DFT results

The (100) surface of ScHf2Si2 (P4/mbm) (14.0 Å film) was studied in DFT-LDA (remark: doubtful: it includes the strain energy of another functional's geometry), where its surface energy equals 2.4 J/m².
Within rVV10, the (001) surface of Ti6CN3 (P21/m) (8.3 Å film) (remark: doubtful: it includes the strain energy of another functional's geometry) is found to have a surface energy of 2.8 J/m².
Within BEEF-vdW, a (100)-oriented C49 hafnium digermanide surface (film 9.5 angstroms in thickness) (remark: doubtful: it includes the strain energy of another functional's geometry) is found to have a surface energy of 1.6 J/m².
a (100)-oriented Sn2Zn2Sr surface (P21/m, no. 11) (film 9.4 angstroms in thickness) was studied in r2SCAN meta-GGA, where its surface energy equals 0.6 J/m².
The (11-20) surface of Ga3AlP3Sb (R3m) (9.9 Å film) was studied in DFT-LDA (remark: doubtful: it includes the strain energy of another functional's geometry), where its surface energy equals 0.8 J/m².
The (100) surface of AgZnPO4 (I-4) (5.1 Å film) was studied in GGA-PBEsol, where its surface energy equals 0.5 J/m².
a (110)-oriented IrV2Ti2 surface (I4/mmm, no. 139) (film 8.6 angstroms in thickness) was studied in GGA-PBEsol, where its surface energy equals 2.5 J/m².
Within TM, a (11-20)-oriented Hf2MgC surface (R-3m, no. 166) (film 8.1 angstroms in thickness) (remark: doubtful: it includes the strain energy of another functional's geometry) is found to have a surface energy of 2.4 J/m².
The (11-20) surface of MoRuGe (P-6m2) (10.5 Å film) was studied in MACE-MPA-0 (machine-learned potential), where its surface energy equals 2.1 J/m².
a (010)-oriented AgLaSrSTe2 surface (Cmcm, no. 63) (film 21.6 angstroms in thickness) was studied in HSE06 hybrid DFT, where its surface energy equals 0.5 J/m².
The (11-20) surface of Rb2LiCoCl6 (P-3m1) (13.7 Å film) was studied in vdW-DF3-opt2 (remark: doubtful: it includes the strain energy of another functional's geometry), where its surface energy equals 0.3 J/m².
a (100)-oriented Ni2HfSi2 surface (P4/nmm, no. 129) (film 7.4 angstroms in thickness) was studied in r2SCAN meta-GGA, where its surface energy equals 2.2 J/m².
Within HSE06 hybrid DFT, a (100)-oriented Zn4Mg5 surface (I4/mmm, no. 139) (film 8.7 angstroms in thickness) (remark: doubtful: it includes the strain energy of another functional's geometry) is found to have a surface energy of 0.8 J/m².
a (100)-oriented HgTl2SiSe4 surface (I-42m, no. 121) (film 11.9 angstroms in thickness) was studied in HSE06 hybrid DFT (remark: doubtful: it includes the strain energy of another functional's geometry), where its surface energy equals 0.1 J/m².
Within GGA-PBEsol, a (100)-oriented Ga2Co surface (I4/mmm, no. 139) (film 5.9 angstroms in thickness) is found to have a surface energy of 1.5 J/m².
The (110) surface of chalcopyrite GaAlAs2 (I-42d) (18.0 Å film) was studied in r2SCAN+SOC (remark: doubtful: it includes the strain energy of another functional's geometry), where its surface energy equals 0.8 J/m².
Within r2SCAN+SOC, a (10-10)-oriented PdHfAs surface (P-62m, no. 189) (film 17.2 angstroms in thickness) (remark: doubtful: it includes the strain energy of another functional's geometry) is found to have a surface energy of 1.6 J/m².
Within DFT-LDA, a (110)-oriented AlAg4Au5 surface (P4/mmm, no. 123) (film 6.2 angstroms in thickness) (remark: doubtful: it includes the strain energy of another functional's geometry) is found to have a surface energy of 1.5 J/m².
a (10-11)-oriented Sn4Ni2Pd surface (R-3m, no. 166) (film 10.6 angstroms in thickness) was studied in GGA-PBEsol, where its surface energy equals 1.0 J/m².
Within r2SCAN+SOC, a (001)-oriented ZnCuPd3 surface (Cmcm, no. 63) (film 6.1 angstroms in thickness) (remark: doubtful: it includes the strain energy of another functional's geometry) is found to have a surface energy of 1.6 J/m².
a (100)-oriented In3TiZr4 surface (I4/mmm, no. 139) (film 8.7 angstroms in thickness) was studied in PET-OMAD-S (machine-learned potential), where its surface energy equals 1.5 J/m².
a (010)-oriented RhAsS surface (Pmn21, no. 31) (film 9.4 angstroms in thickness) was studied in r2SCAN+SOC, where its surface energy equals 1.9 J/m².
The (100) surface of SrInAlTe4 (P4/nbm) (12.4 Å film) was studied in PET-OMat-S (machine-learned potential), where its surface energy equals 0.1 J/m².
a (110)-oriented AgAuHf surface (P4/mmm, no. 123) (film 5.0 angstroms in thickness) was studied in r2SCAN+SOC (remark: doubtful: it includes the strain energy of another functional's geometry), where its surface energy equals 1.2 J/m².